Compound  Case  Functional  Remark  HCl height at 230.8 fs relative to its initial position [Å]  HCl height at 278.8 fs relative to its initial position [Å]  HCl height at 334.3 fs relative to its initial position [Å]
free-OH-terminated a-SiO2, reconstructed, then dosed with HCl at 2.8 nm⁻²  recoil ejection of HCl from the surface, 0.7143 eV recoil of HCl as a whole along the outward surface normal, no covalent bonds to the surface, Cl 1.35 Å below the highest atom, 1.45 nm² cell, 0 K, single trajectory  r2SCAN molecular dynamics  a learned potential made the glass  3.51  4  4.5